When the +0.5%-strained HO–Si(O)–S–Si–OH dimer surface is calculated with PBE, the strain and steric energy is 0.59 eV per dimer and the ionization energy is 5.68 eV. When the −1%-strained surface with F-Si-O-Si(NH)-Br dimer units is calculated with PBE, the strain and steric energy is 0.95 eV per dimer and the ionization energy is 5.52 eV. When H–Si–O–Si(NH)–OCH3 dimers at −1% strain is calculated with PBE, the strain and steric energy is 0.85 eV per dimer and the ionization energy is 3.93 eV. We ran PBE on the Si–O–Si(O) dimer terminated by F (left) and CH₃ (right) at +1% strain and found that its strain and steric energy is 0.51 eV per dimer. We ran PBE on a surface with HCC–Si(NH)–S–Si–Cl dimers at a strain of −1% and found that its strain and steric energy is 1.97 eV per dimer and its ionization energy is 4.28 eV. When the +0.5% strained H–Si(NH)–S–Si–Cl surface dimer is calculated with PBE, the strain and steric energy is 1.50 eV per dimer and the ionization energy is 5.34 eV. We ran PBE on the −1.5%-strained H₃C–Si(O)(O)–O–Si–SH dimer surface and found that its strain and steric energy is 0.85 eV per dimer and its ionization energy is 4.17 eV. When the mixed FSi–SiCl dimer structure (ε = +1%) is calculated with PBE, the strain and steric energy is 0.21 eV per dimer and the ionization energy is 5.92 eV.